Simulation summary

At the LAK on r²SCAN geometries level, an O atom (bonded to 2 Ga and 1 Zn; 3.20 Å from the defect) at an O vacancy holding one H (charge +1; as H on metal; the missing O was bonded to 1 In, 1 Ga and 2 Zn; nearest metals Ga at 1.9 Å, Zn at 2.0 Å, In at 2.3 Å, Zn at 2.6 Å and Ga at 3.5 Å) in amorphous InGaZnO4 of low density (5.53 g/cm³) (remark: such values missed their lab check; a learned potential made the glass) shows a ¹⁷O quadrupolar coupling constant C_Q of 4.59 MHz.